Computed values

formula  case  theory  remark  result
interstitial O in a stack of amorphous ZrO2 between TiN(001) electrodes with 5.2 more O per nm²  1.7 Å from the electrode's outer plane at interface 2, 8.6×10¹³ per cm²  HSE06  one site in one model; includes a wider rearrangement of the stack; not checked against measurements  defect formation energy at the electrode Fermi level, referenced to O2 molecules -1.23 eV
interstitial hydrogen in a monoclinic HfO2(010) stack between TiN(001) electrodes, enriched by 3.7 O per nm²  2.2 angstrom from the electrode's outer atomic plane at interface no. 1, 9.4×10¹³ per square centimetre  PBEsol  one site in one model; its own relaxation would lower it; not checked against measurements  defect formation energy at the electrode Fermi level, referenced to H2 molecules -0.28 eV